First-principles data

Calculations on hexagonal TiO2 (titania) in P6_222 with DFT-LDA yield a conduction-band effective mass of 1.13 m₀. As measured, TiO2 (anatase, I41/amd) has an electron mass of 1 m_e (single crystal).

With r²SCAN+D4, we obtain for monoclinic Mg4TeSeCl4 in C2/m a conduction-band effective mass of 0.45 m₀.

Calculations on tetragonal Rb2NbO3F in I4mm with GGA-PBEsol (remark: doubtful) yield a conduction-band effective mass of 0.42 m₀.

Calculations on trigonal CdZn2S2Te in P3m1 with GGA-PBEsol (remark: doubtful: the gap is so narrow that the bands may be inverted) yield a conduction-band effective mass of 0.09 m₀.

Calculations on monoclinic Mg6ZnHgSe6Te2 in Cm with HSE06 hybrid DFT yield a conduction-band effective mass of 0.18 m₀.

With SCAN, we obtain for BaRa2Al3Si3H3 in R3 a conduction-band effective mass of 0.31 m₀.

Calculations on triclinic FrSnTe3 in P-1 with r²SCAN+D3(BJ)-ATM yield a conduction-band effective mass of 0.67 m₀.

Calculations on orthorhombic BeHgZn3Te5 in Imm2 with N12 yield a conduction-band effective mass of 0.08 m₀.

With rVV10, we obtain for monoclinic Te4BiAs3Cl4 in Cm a conduction-band effective mass of 0.23 m₀.

With TM, we obtain for monoclinic In2Al3P2As3 in C2 (remark: doubtful) a conduction-band effective mass of 0.34 m₀.

Calculations on monoclinic PbCdI4 in C2/m with DFT-LDA yield a conduction-band effective mass of 0.38 m₀.

With r2SCAN meta-GGA, we obtain for monoclinic SiC3N4 in Pm (remark: doubtful) a conduction-band effective mass of 0.72 m₀.